Calculated properties

Formula & Symmetry & Case & Functional & Remark & Result \\
\hline
SiH$_2$ adsorbed on a β-Si$_3$N$_4$(0001) surface terminated with 6.0 NH$_2$ nm⁻² and 6.0 NH nm⁻² & - & associative (non-dissociative) adsorption at 0.67 nm⁻² & ωB97M-V//r2SCAN+rVV10 & not checked against measurements & E$_{slab}$+ads − E$_{slab}$ − E$_{ads}$,free -1.70 eV \\
dehydrated amorphous SiO$_2$ with 1.4 free OH groups per nm² and strained, exposed Si atoms & - & reaction SiH4 → SiH3* + H* (opening one of the surface's Si-O bonds), 1.45 nm² surface unit cell & HSE06-D3(BJ)//r2SCAN+rVV10 & r2SCAN+rVV10 missed its lab check on barriers; one patch of a glass that a learned potential made; the slab has a lower form & surface reaction barrier starting from the adsorbed state 0.38 eV; E$_{TS}$ relative to the separated reactants -0.03 eV \\
diffusion of the Ru self-interstitial along the Σ7 (321)[-111] symmetric tilt grain boundary in CsCl-type RuAl & - & - & r2SCAN & not checked against measurements; may depend on the cell's width & activation energy for migration along [1-45] 1.49 eV; lowest-direction migration energy relative to bulk 0.34 eV; migration barrier in the easiest direction minus the bulk's, plus the segregation energy -2.91 eV \\
chlorine-on-oxygen substitutional defect in InGaZnO$_4$ (amorphous, 270 K/ps cooling) & - & O site, first shell in the undefected cell: 2 Ga at 1.90, 2.04 Å + 2 In at 2.12, 2.30 Å & HISS & a learned potential made the glass; not checked against measurements; one site in one model; includes a lasting rearrangement of the glass & energy of reaction of ½Cl$_2$ with the oxygen vacancy of charge 0 to give a filled site of charge +1 (Fermi level at the bottom of the conduction band, negative if energetically favourable) -1.71 eV; energy of reaction of ½Cl$_2$ with the oxygen vacancy of charge +2 to give a filled site of charge +1 (Fermi level at the bottom of the conduction band, negative if energetically favourable) -0.85 eV \\
the gas-phase reaction AuMe3(OH2) → AuMe3 + H2O & - & - & r2SCAN-D4//PBE0-D3(BJ) & this method missed its lab check & bond dissociation energy at 298 K (as an enthalpy) 66.2 kJ/mol \\
single Cu atom on S-deficient freestanding monolayer 1H-WS$_2$, one S atom removed from the top surface & - & - & RPBE on r2SCAN+rVV10 geometries & the same calculation in r2SCAN+rVV10 missed its lab check & E$_b$ at the lowest-energy site, relative to the free atom (positive = bound) 2.03 eV; transition-state energy for penetration relative to the free atom 3.81 eV; lowest-energy-site energy with respect to an adatom on the pristine monolayer -1.49 eV; energy difference between the penetration transition state and an adatom on the pristine sheet, positive if the transition state is higher 4.35 eV \\
polar orthorhombic (Pca21) ZrO2 with Sr on 3.12% of the cation sites and Ta on 6.25% of the cation sites & - & stress-free, one quasi-random Zr29Ta2SrO64 cell & HSE06 & - & tr(ε^S)/3 (static, relative) 25.7; static relative permittivity ε$_r$ along the long axis a at constant strain 21.7; static relative permittivity ε$_r$ along the b axis at constant strain 28.2; ε$_{33}$^S (static, polar axis c) 27.1 \\
diamond-cubic Ge & Fd-3m & N on Ge's site next to a vacancy of Ge, net spin 1 μB at charge -2 and 0 μB at charge -3 & HSE06 & depends on the cell's size; such values missed their lab check & lattice relaxation energy in charge state -2, starting from the relaxed structure of charge state -3 0.08 eV; S$_{HR}$ in charge state -2, from the geometry of charge state -3 7.1; effective vibrational energy ħΩ of the charge -2 state along the -2/-3 configuration coordinate 11 meV; lattice relaxation energy in charge state -3, starting from the relaxed structure of charge state -2 0.11 eV; S$_{HR}$ in charge state -3, from the geometry of charge state -2 10; effective vibrational energy ħΩ of the charge -3 state along the -2/-3 configuration coordinate 11 meV \\
the reaction CH3C(O)CHC(CH2)O* → CH2C(O)CHC(CH2)O* + H* on Mo(111) & - & - & harmonic transition-state theory on optB88-vdW//rev-vdW-DF2 & the same calculation in rev-vdW-DF2 missed its lab check on barriers & log10 k$_{fwd}$ (s⁻¹) at 200 °C 10.3; log10 k$_{fwd}$ (s⁻¹) at 300 °C 10.7; log10 k$_{fwd}$ (s⁻¹) at 400 °C 10.9; log10 of the reverse rate constant in s⁻¹ at 300 °C, per site at unit coverages 6.8 \\
amorphous indium gallium zinc oxide with an atomic ratio of In:Ga:Zn = 1:3:2 & - & In atom (bonded to 6 O; to 5 O without the defect; 2.77 Å from the defect) at interstitial H (charge +1; as a hydroxyl; nearest metals Ga at 2.5 Å, Zn at 2.7 Å, In at 2.8 Å, Ga at 3.4 Å and Ga at 3.4 Å) & HSE06 on r2SCAN geometries & such values missed their lab check, which had only other elements; a learned potential made the glass & QCC C_Q for In-115 326 MHz \\
gas-phase electron-impact dissociative ionization MoFCl$_5$ + e⁻ → Cl⁺ + MoFCl$_4$ + 2e⁻ & - & - & PBE0-D3(BJ)//ωB97X-D3(BJ) & not checked against measurements & thermodynamic threshold energy at 0 K 14.31 eV \\
gas-phase reaction ZnMe(NiPr2) → ZnHMe + iPrN=CMe2 & - & - & ωB97M-V//PBE0-D3(BJ) & not checked against measurements & ΔH$_{rxn}$ at 298 K 89.1 kJ/mol; Gibbs energy change on reaction at 298 K and 1 bar 41 kJ/mol; Gibbs energy change on reaction at 500 K and 1 bar 6 kJ/mol; Gibbs energy change on reaction at 700 K and 1 bar -29 kJ/mol \\
AlHMe2 adsorbed on bare Si(100), with buckled dimers (p(2×2)) & - & coverage 0.85 per nm², reacted: split into AlCH4 (on Si) and CH3 (on Si), 1 Al-C bond opened & ωB97M-V//r2SCAN+rVV10 & the same calculation in r2SCAN+rVV10 missed its lab check; counts from the monomer, though the vapour can be largely dimers; other products may be lower & energy change on reactive adsorption of the gas-phase molecule (negative if exothermic) -3.00 eV \\
monoclinic HfO2 & P21/c & N on O's site next to Ti on Hf's site, in its lowest form at each charge & r2SCAN & not checked against measurements & minimum principal component of the elastic dipole tensor, charge state -1, Fermi level at the valence band maximum (positive for expansion) -8.4 eV; P$_2$ (principal elastic dipole components ordered P$_1$ ≤ P$_2$ ≤ P$_3$, positive = expansive), q = -1, E$_F$ = E$_{VBM}$ -2.8 eV; maximum eigenvalue of the elastic dipole tensor P$_{ij}$ for q = -1 and E$_F$ = E$_{VBM}$ (positive = expansive) -0.7 eV \\
bare α-Al2O3(0001) & - & reaction SiMe2(NMe2)2 → SiMe2(NMe2)* + NMe2* (dissociative adsorption), 1.37 nm² cell & r2SCAN+rVV10 & this method missed its lab check on barriers & barrier height referenced to the adsorbed state 0.47 eV; E$_{TS}$ relative to separated reactants -2.03 eV; reverse activation energy 0.59 eV \\
amorphous indium gallium zinc oxide with an atomic ratio of In:Ga:Zn = 1:1:2 & - & O atom (bonded to 1 In, 1 Ga and 1 Zn; 2.97 Å from the defect) at an O vacancy holding one H (charge +1; as H on metal; the missing O was bonded to 1 In, 1 Ga and 2 Zn; nearest metals Zn at 1.9 Å, Zn at 1.9 Å, In at 2.3 Å, Ga at 2.9 Å and Ga at 3.6 Å) & HSE06 on r2SCAN geometries & such values missed their lab check; a learned potential made the glass & C_Q (e²qQ/h) of ¹⁷O 4.38 MHz \\
F_O in a-In$_2$O$_3$ & - & O site, host d(O–In) = 2.10, 2.18, 2.21, 2.22 Å, E$_F$ = E$_{CBM}$, μ = ½E(F$_2$) and ½E(O$_2$) & HSE06 & a learned potential made the glass; not checked against measurements; one site in one model & energy of formation for charge state +1 -1.35 eV \\
loss of one Cl atom from adsorbed SiH$_2$Cl$_2$ to the Si/Ti-terminated Ti$_5$Si$_3$(0001) surface, leaving SiH$_2$Cl* and Cl* & - & - & rev-vdW-DF2 & this method missed its lab check; the program warned about an electronic state; the barrier may be too low, as DFT didn't follow the whole path; it probably has a faster way to split & E$_{TS}$ − E$_{IS}$, with the adsorbed reactant as initial state 0.06 eV; saddle-point energy with respect to the gaseous reactant -2.64 eV \\
dangling bond on a Ga atom back-bonded to two As and one O, near the interface between Al$_2$O$_3$ and GaAs(001) terminated by Ga & - & 0.7 Å inside GaAs from interface 1, the cation-terminated top GaAs (001) surface capped by Al$_2$O$_3$ & HSE06 & one site in one model & M$_{tot}$ (spin) for charge state 0 1 Bohr magnetons; distance from the Ga atom to its nearest bonded neighbor, O, in the 0 charge state 1.954 Å; intrinsic atomic orbital (IAO) partial charge of Ga in charge state 0 0.30 e; max. Hirshfeld spin per atom (Ga, q = 0) 0.43 Bohr magnetons \\
rutile-structured TiO$_2$ & - & (111)-oriented film under +0.5% biaxial strain, space group C2/m & LDA & not checked against measurements & E(strained) − E(stress-free) 2.2 meV per formula unit; mean in-plane stress σ$_∥$ (tension positive) 2.2 GPa \\
transfer of one N(CH$_3$)$_2$ ligand from adsorbed Al(N(CH$_3$)$_2$)2Br to the Al/Sc-terminated Al$_3$Sc(111) surface to leave adsorbed Al(N(CH$_3$)$_2$)Br & - & - & harmonic transition-state theory on rev-vdW-DF2 & this method missed its lab check on barriers & log10 k$_{fwd}$ (s⁻¹) at 200 °C 6.9; log10 k$_{fwd}$ (s⁻¹) at 300 °C 8.0; log10 k$_{fwd}$ (s⁻¹) at 400 °C 8.8; log10 of the reverse rate constant in s⁻¹ at 300 °C, per site at unit coverages 7.7; log10 of the reactive sticking coefficient at 300 °C 0.0 \\
gaseous IrCp(C2H4)(CO) & - & name: carbonyl(cyclopentadienyl)(ethylene)iridium & r2SCAN-D4//ωB97X-D3(BJ) & not checked against measurements; the ion is at best metastable; a dipole-bound anion wouldn't show in this basis & adiabatic electron affinity E$_{ea}$ -0.22 eV \\
the aqueous cleavage of the Ga-P bond of Ga(OH)2(H2O)-PH2 (a cluster model of GaP) by water & - & 3 further explicit waters, in pure water, hydrolysis & B3LYP-D4/C-PCM & this method missed its lab check; the metal has fewer neighbors than in many solids, so may react far more easily than its film; the metal may hold too few waters; ωB97M-V's barriers on metals are below measured ones & increase in Gibbs energy at 25 °C across the pair of points setting the barrier in ωB97M-V 60.6 kJ/mol \\
first TS in the Zr-O bond-breaking reaction of H$_2$PO$_4$⁻(aq) with the ZrO$_2$ model cluster Zr(OH)$_3$-OZr(OH)$_3$ & - & 3 further explicit waters, etchant at 1 mol/L, a path on which the metal first binds the new group; at this point: Zr-O forms & ωB97M-V/SMD//B3LYP-D4 & - & Wiberg bond order between the central Zr and the leaving O 0.87; partial charge on the central Zr from IAO population analysis 1.76 e; intrinsic atomic orbital (IAO) charge of the departing oxygen -0.83 e; Wiberg bond order of the Zr–O bond being formed 0.07 \\